DFT results

ordered Cs0.25Rb0.75Cl (Im-3m) by MACE-MPA-0 (machine-learned potential) -> bulk modulus 16 GPa